Simulation summary

| crystal | system | functional | C 2p character of the added electron's orbital in the geometry-optimised anion [%] | Br 4p character of the added electron's orbital in the geometry-optimised anion [%] | RMS orbital radius of the additional electron in the relaxed negative ion [Å] |
|---|---|---|---|---|---|
| gaseous CBr | name: bromomethylidyne radical | ωB97M-V//ωB97X-D3(BJ) | 85 | 13 | 1.5 |